Compound  Case  Functional  Remark  log₁₀ Dq (cm² s⁻¹), q = +1, at 100 °C  log₁₀ Dq (cm² s⁻¹), q = +1, at 200 °C  log₁₀ Dq (cm² s⁻¹), q = +1, at 300 °C  log₁₀ Dq (cm² s⁻¹), q = +1, at 400 °C
H interstitial in amorphous In-Ga-Mg-O (In:Ga:Mg = 1:1:1)  154-atom model no. 1  r²SCAN + transition-state theory  a learned potential made the glass; the activation energy is too high, to judge by measurements on In-Ga-Zn oxides; corrected for the glass's own relaxation  -16.6  -13.5  -11.4  -10.0
H interstitial in amorphous In-Sn-Zn-O (In:Sn:Zn = 1:1:1)  150-atom model no. 4  HSE06 (relaxed in HSE06) + transition-state theory with r²SCAN prefactors  a learned potential made the glass; the activation energy is too high, to judge by measurements on In-Ga-Zn oxides  -18.8  -15.1  -12.6  -10.9